Calculations on a neutral Zn vacancy (next to 7 Ca, 1 Sr and 6 Zn) in SrCa5Zn6 in C2/m (36-atom cell, from the pure elements) with GAM (remark: doubtful: it includes the strain energy of another functional's geometry) yield an energy of formation of 0.99 eV.

With HSE, we obtain for HfGa3 in Fmmm a calculated E_g of 0.00 eV.